DFT results

Q: What does HSE06 on r²SCAN geometries give for a Zn atom (bonded to 4 O; 3.30 Å from the defect) at an O vacancy holding one H (charge +1; as H on metal; the missing O was bonded to 2 Ga and 1 Zn; nearest metals Ga at 2.1 Å, Zn at 2.3 Å, Ga at 2.4 Å, Ga at 3.0 Å and Zn at 3.2 Å) in amorphous gallium zinc oxide with an atomic Ga:Zn ratio of 1:2 (remark: such values missed their lab check; a learned potential made the glass; includes a lasting rearrangement of the glass; the sign means little, as η is near 1)?
A: The C_Q (e²qQ/h) of ⁶⁷Zn is 18.3 MHz.